{"compound": "Pt4ZnAl3", "space_group": "I4/mmm", "method": "r²SCAN", "resistivity times mean free path along worst axis [×10⁻¹⁶ Ω m²]": 16.3}